Compound & Symmetry & Functional & Result \\
\hline
Ba$_2$RhH$_5$ & I4mm & r2SCAN shifted to the HSE06 gap & direct-transition absorption coefficient α(589 nm) 19 per μm; ideal solar conversion efficiency of a 0.5 micron thick PV cell without phonon-assisted absorption 25.6 % \\
RbUBr$_4$ & C2/c & r2SCAN+U shifted to the HSE06 gap & direct-transition absorption coefficient α(589 nm) 1.1 per μm; ideal solar conversion efficiency of a 0.5 micron thick PV cell without phonon-assisted absorption 17.6 % \\
MgMnV(PO$_4$)$_2$F$_2$ & P$\bar{1}$ & r2SCAN+U shifted to the HSE06 gap & direct-transition absorption coefficient α(589 nm) 13 per μm \\
TlCuTcF$_6$ & P312 & r2SCAN shifted to the HSE06 gap & direct-transition absorption coefficient α(589 nm) 37 per μm \\
K3NaCu2F9 & P-3m1 & r2SCAN shifted to the HSE06 gap & direct-transition absorption coefficient α(589 nm) 10 per μm; ideal solar conversion efficiency of a 0.5 micron thick PV cell without phonon-assisted absorption 17.7 % \\
C$_{13}$H$_{13}$N$_3$O$_3$ & P$\bar{1}$ & r2SCAN+rVV10 shifted to the HSE06 gap & direct-transition absorption coefficient α(589 nm) 7.3 per μm \\
LiSc$_2$I$_6$ & P$\bar{1}$ & r2SCAN+rVV10 shifted to the HSE06 gap & direct-transition absorption coefficient α(589 nm) 5.0 per μm \\
Rb$_3$TlTe$_4$ & Immm & r2SCAN shifted to the HSE06 gap + SOC & direct-transition absorption coefficient α(589 nm) 23 per μm \\
AgIrF$_7$ & Pnma & r2SCAN shifted to the HSE06 gap & direct-transition absorption coefficient α(589 nm) 36 per μm \\
SrAgO$_2$ & C2/m & r2SCAN shifted to the HSE06 gap & direct-transition absorption coefficient α(589 nm) 42 per μm \\
Zr$_2$AtBr$_5$ & Amm2 & r2SCAN shifted to the HSE06 gap + SOC & direct-transition absorption coefficient α(589 nm) 13 per μm \\
CsVCl$_{14}$ & C2 & r2SCAN+rVV10 shifted to the HSE06 gap & direct-transition absorption coefficient α(589 nm) 16 per μm \\
Ba2YCr3O7 & Pmmm & r2SCAN+U shifted to the HSE06 gap & direct-transition absorption coefficient α(589 nm) 13 per μm \\
Tl$_2$CuHgBr$_6$ & C2/m & r2SCAN+rVV10 shifted to the HSE06 gap & direct-transition absorption coefficient α(589 nm) 12 per μm \\
NaCeCu$_2$Cl$_8$ & P$\bar{1}$ & r2SCAN+U shifted to the HSE06 gap & direct-transition absorption coefficient α(589 nm) 12 per μm \\
MgV4O4(PO4)4 & P-1 & r2SCAN+U shifted to the HSE06 gap & direct-transition absorption coefficient α(589 nm) 11 per μm \\
C9H6EuN3O7 & P-1, no. 2 & r2SCAN+rVV10 shifted to the HSE06 gap & direct-transition absorption coefficient α(589 nm) 16 per μm \\
YIr$_2$O$_6$ & P$\bar{3}$1m & r2SCAN shifted to the HSE06 gap & direct-transition absorption coefficient α(589 nm) 15 per μm \\
RbLiCuF6 & Imma & r2SCAN shifted to the HSE06 gap & direct-transition absorption coefficient α(589 nm) 30 per μm \\
NiCrO$_3$ & P$\bar{1}$ & r2SCAN+U shifted to the HSE06 gap & direct-transition absorption coefficient α(589 nm) 4.9 per μm \\
MoO$_2$ICl & Cc & r2SCAN+rVV10 shifted to the HSE06 gap & direct-transition absorption coefficient α(589 nm) 33 per μm; ideal solar conversion efficiency of a 0.5 micron thick PV cell without phonon-assisted absorption 32.4 % \\
dichloroquinacridone & P$\bar{1}$ & r2SCAN+rVV10 shifted to the HSE06 gap & direct-transition absorption coefficient α(589 nm) 5.4 per μm; ideal solar conversion efficiency of a 0.5 micron thick PV cell without phonon-assisted absorption 19.0 % \\
BaPd2SnS4 & C2 & r2SCAN shifted to the HSE06 gap & direct-transition absorption coefficient α(589 nm) 46 per μm \\
Sr$_{12}$Zn$_2$Co$_6$O$_{25}$ & C2/m & r2SCAN+U shifted to the HSE06 gap & direct-transition absorption coefficient α(589 nm) 47 per μm \\